| Crystal | Space group | Theory | Result |
|---|---|---|---|
| CaBeSiO4 | #8 | r²SCAN shifted to the HSE06 gap | refractive index in the long-wavelength limit 1.63; optical permittivity ε_opt 2.66; refractive index at a wavelength of 589 nm 1.64; Δn (long-wavelength limit) 0.022; Δn at 589 nm 0.023; ν_d 67 |
| Ca2RhZrO6 | #14 | HSE06 | calculated direct gap E_g^dir 1.54 eV |
| SrCuIn6 | #123 | r2SCAN | average QTAIM charge of Sr 1.40 e; average QTAIM charge of Cu -0.40 e; average QTAIM charge of In -0.17 e |
| ZrNi5P2 | #71 | r2SCAN | ε′(633 nm) -1.9; optical dielectric constant (imaginary part, 633 nm) 18 |
| Cs2Pt3USe6 | #69 | r²SCAN+rVV10 | m*_DOS (electrons) 2.2 m_e; CB effective density of states at 300 K 8e+19 per cm³; splitting between the lowest CB and the next like-spin CB 0.06 eV; E_CBM(opposite spin) − E_CBM 0.62 eV; m_h 4.1 m_e; hole density-of-states effective mass 2.1 m_e |
| CuMn3O8 | #166 | r²SCAN+U+rVV10 | interband part of Im ε(ω) at a photon energy of 0.5 eV 13; interband part of Im ε(ω) at a photon energy of 0.75 eV 1.9; interband part of Im ε(ω) at a photon energy of 1 eV 2.8; interband part of Im ε(ω) at a photon energy of 1.25 eV 4.2; interband part of Im ε(ω) at a photon energy of 1.5 eV 5.9; interband part of Im ε(ω) at a photon energy of 2 eV 4.0 |
| PuTa4O11 | #182 | r²SCAN+U | magnetization M 0.38 μB per atom |
| ThPaN3 | Pnma | r2SCAN | m*_DOS (electrons) 12 m_e; CB effective density of states at 300 K 1e+21 per cm³; CB1–CB2 separation 0.00 eV; m_h 1.1 m_e; hole density-of-states effective mass 2.4 m_e; valence band effective density of states N_v at 300 K 9.4e+19 per cm³ |